DFT results

Formula; Symmetry; System; Functional; Result
Mg5Ag6Pb; Immm, no. 71; -; PBEsol; density of states within about 0.4 eV of the Fermi level 0.271 states/eV per atom
GaBiTe2; P-1, no. 2; -; PBEsol; density of states within about 0.4 eV of the Fermi level 0.348 states/eV per atom
W2CoPt9; P4/mmm, no. 123; -; HISS; "density of states within about 0.4 eV of the Fermi level 0.382 states/eV per atom; spin polarisation near the Fermi level -54.57 %; largest spin moment on one atom 2.106 μB"
Co6TiSi4; P-6m2, no. 187; at 2 GPa; TASK; density of states within about 0.4 eV of the Fermi level 0.647 states/eV per atom